Computed values

Crystal & System & Method & Remark & Result \\
\hline
amorphous ZrO2 on amorphous Al2O3 & interstitial H (charge -1; 3.1 Å into the amorphous Al2O3 from the interface; nearest its centre are H at 0.0 Å, Al at 1.6 Å and O at 2.5 Å) in a stack & PBEsol on HSE06 geometries & atoms' shifts narrowly missed their lab check; one small model of the interface; includes a wider rearrangement of the stack & defect-induced initial-state Al 2p core-level shift for one atom 1.6 Å from the defect center -0.72 eV; defect-induced initial-state O 1s binding-energy shift for one atom 2.5 Å from the defect center (lower-valued of 2 site types at that distance) -0.32 eV; change in O 1s binding energy on introducing the defect (initial-state model, single atom, higher in value of 2 kinds of site 2.5 Å from the defect centre) -0.20 eV; defect-induced ΔEB(O 1s) (initial state, one atom 2.6 Å from the defect center, 3rd highest of 3 distinct values there) -0.62 eV; initial-state O 1s BE shift due to the defect for the atom with the 2nd highest of 3 distinct values 2.6 Å from its center -0.28 eV; change in O 1s binding energy on introducing the defect (initial-state model, single-atom value, highest among 3 kinds of site 2.6 Å from the defect centre) 0.11 eV \\
amorphous-Al₂O₃/β-Ga₂O₃(-201) stack & interstitial H (charge +1; 4.5 Å into the amorphous Al2O3 from the interface; nearest its centre are H at 0.0 Å, O at 1.0 Å and O at 1.8 Å) in a stack & PBEsol on HSE06 geometries & atoms' shifts narrowly missed their lab check; one small model of the interface; the glass has partly ordered; includes a wider rearrangement of the stack & defect-induced initial-state Al 2p core-level shift for one atom 3.3 Å from the defect center 0.61 eV; defect-induced initial-state O 1s binding-energy shift for one atom 3.4 Å from the defect center (lower-valued of 2 site types at that distance) 0.11 eV; change in O 1s binding energy on introducing the defect (initial-state model, single atom, higher in value of 2 kinds of site 3.4 Å from the defect centre) 0.53 eV; defect-induced initial-state Al 2p core-level shift for one atom 3.5 Å from the defect center 0.65 eV \\